the splitting of an adsorbed O₂ molecule into 2 O adatoms on Ir(211) was studied in RPBE//rev-vdW-DF2 (remark: it probably has a faster way to split), where its activation barrier from the adsorbed reactant equals 0.00 eV and its energy of the transition state relative to the gas-phase reactant equals -1.97 eV.
B on Mg's site next to interstitial H in MgO in Fm-3m (charge 0, atom: O with 5 Mg at 1.95 to 2.07 Å, 2.1 Å from the defect) was studied in HSE06 ΔSCF on r2SCAN geometries (remark: such values missed their lab check), where its core-level O 1s binding-energy shift (relative to the perfect crystal) equals -0.92 eV.
the electron-induced heterolytic cleavage SiCl₂I → SiClI⁺ + Cl⁻ in the gas phase was studied in ωB97M-V//ωB97X-D3(BJ) (remark: not checked against measurements), where its thermochemical threshold energy at 0 K equals 8.34 eV.
Within GGA-PBEsol, Ni substituting for Al at the Σ5 (210)[001] symmetric tilt grain boundary in NiAl with the CsCl structure (0.73 nm² per antisite atom) (remark: not checked against measurements) is found to have a Rice-Wang change in the work of separation per antisite atom (negative if embrittling) (antisite atom at its most stable site on either fracture surface) of 0.11 eV.
Within r²SCAN, the C_O-Si_Zr associate in monoclinic zirconium(IV) oxide (q = +2, 3-coordinate O site, point group C1) is found to have a mean distance from C to 2 O neighbours (for the defect's C) of 1.442 Å, a mean distance from Si to 2 O neighbours (for the defect's Si) of 1.746 Å and a net spin moment of 0 μB.
Ti(NMe2)4 adsorbed on Si(111), with one H on each top Si atom (not dissociated, surface concentration 0.87E14 cm-2) was studied in rev-vdW-DF2//r2SCAN+rVV10 (remark: not checked against measurements), where its adsorption energy (negative if bound) equals -0.52 eV.
Al vacancy in HfAl in Cmcm was studied in RPBE + defect scattering theory (remark: not checked against measurements), where its residual resistivity in the dilute limit (averaged over directions) equals 28.8 μΩ cm per at.%.
Within r2SCAN+rVV10//rev-vdW-DF2, the reaction AlH(CH3)Cl* → AlHCl* + CH3* on Al-terminated γ-TiAl(110) (remark: this method puts whole depositions too far uphill; the slab's lower magnetic state isn't used) is found to have a reaction energy (each species adsorbed separately) of 0.45 eV.